{"formula": "amorphous WO₃ with 4.1 × 10¹⁴ OH/cm² (model of W native oxide)", "case": "reaction [C2H5O]* + MoO2Cl2 → Cl* + [C2H5O]MoO2Cl at a full inhibitor layer of ethanol (bound by EtOH + OH* → C2H5O* + H2O; 3.4 per nm²), supercell area 1.46 nm², p_gas = 10 Pa", "xc": "transition-state theory on optB88-vdW//r2SCAN+rVV10", "remark": "not checked against measurements; from a constrained structure, not a true saddle; one patch of a glass that a learned potential made; the products lie above the transition state; with estimated vibrations", "log10 of the net turnover frequency in s⁻¹ at 250 °C, neglecting competing reactions": -11.1, "log10 of the net turnover frequency in s⁻¹ at 400 °C, neglecting competing reactions": -8.6, "log10 of the net turnover frequency in s⁻¹ at 550 °C, neglecting competing reactions": -7.0}
{"formula": "diamond-cubic Ge", "sg": "Fd-3m", "case": "P on Ge's site, charge +1, no free-carrier scattering", "xc": "HSE06 (partly with r2SCAN force constants) + T-matrix and Boltzmann transport", "remark": "the same calculation in r2SCAN missed its lab check on dopants that give free carriers", "lattice thermal conductivity κL (300 K, 1e17 defects/cm³) [W m-1 K-1]": 66.5, "κph (T = 300 K, n_def = 1 × 10¹⁸ cm⁻³) [W m-1 K-1]": 66.4, "lattice heat conductivity for 1 × 10¹⁹ defects per cubic centimeter at 300 K [W m-1 K-1]": 65.4, "lattice thermal conductivity at 300 K for a defect concentration of 1 × 10²⁰ cm⁻³ [W m-1 K-1]": 58.3, "lattice thermal conductivity κL (300 K, 1e21 defects/cm³) [W m-1 K-1]": 37.9}